{"compound": "TiMnO4", "space_group": "P21/c", "system": "neutral Mn vacancy, 36-atom cell, from the pure elements", "method": "r²SCAN", "formation enthalpy [eV]": 11.50}
{"compound": "SiGe", "space_group": "Pmma", "system": "In substituting for Si, 1 in 16", "method": "GFN1-xTB (tight binding)", "computed electronic gap between occupied and empty levels [eV]": 0.000}
{"compound": "V2AlN", "space_group": "P63/mmc", "method": "r²SCAN", "average volume per atom [Å^3/atom]": 11.5}
{"compound": "ZrNbMn2 (110)", "space_group": "Fm-3m", "system": "film thickness 4.4 Å", "method": "SevenNet-l3i5 (machine-learned potential)", "γ_surf [J m⁻²]": 1.63}
{"compound": "LaCu2GaGe (100)", "space_group": "P4/nmm", "system": "film thickness 6.3 Å", "method": "HSE", "remark": "doubtful: it includes the strain energy of another functional's geometry", "γ_surf [J m⁻²]": 1.35}
{"compound": "Lu2BiO2", "system": "(101)-oriented slab, approximately 7 Å thick, indexed in the unit cell of the ordered structure", "method": "r²SCAN", "mean density of states in a window of roughly ±0.2 eV centred on EF [states/eV per atom]": 0.197}
{"compound": "Zr2Ni3CuGa2", "space_group": "P3m1", "method": "SevenNet-0 (machine-learned potential)", "remark": "without LO-TO splitting", "highest Γ-point phonon frequency [cm⁻¹]": 225}
{"compound": "Hf4SiC2", "space_group": "P21/m", "system": "Ge_C defect, substituted fraction x = 1/8", "method": "rev-vdW-DF2", "remark": "doubtful: it includes the strain energy of another functional's geometry", "ΔE_sub [eV]": 2.45}